DFT results

TeS7 in P21/c; r2SCAN+rVV10; calculated band gap 1.9 eV
Y6Al2O in Fm-3m; r²SCAN; calculated band gap 0.0 eV
NiP in Pbca; r²SCAN; calculated band gap 0.0 eV
CaBeO2 in I-42d; HSE06; calculated band gap 6.7 eV
ZrNb2O5 in C2/m; r²SCAN; calculated band gap 0.1 eV
LiMn6O12 in P2/m; HSE06; calculated band gap 0.7 eV
SrZrAs2 in R-3m; HSE06; calculated band gap 0.0 eV
cubic SrF2; HSE06; calculated band gap 9.1 eV
Y3Fe4Ni2Ge6 in I4/mmm; r²SCAN; calculated band gap 0.0 eV
SrIn3 in P63/mmc, no spin; r²SCAN; calculated band gap 0.0 eV
V2O5 in P21/m; r2SCAN+U+rVV10; calculated band gap 1.9 eV; vs observed: V2O5 (Pmmn): band gap = 2.17 eV (n-type, bulk oxide)
MgAl2O4 in I-4; DD-r2SCANH; calculated band gap 8.3 eV
TaWO4 in I41md; HSE06; calculated band gap 0.0 eV
MgMn3O4 in P-43m; HSE06; calculated band gap 2.2 eV
Mg2O(CN2) in C2/m; r2SCAN+rVV10; calculated band gap 4.1 eV
Mo4C in P4/mmm; r²SCAN; calculated band gap 0.0 eV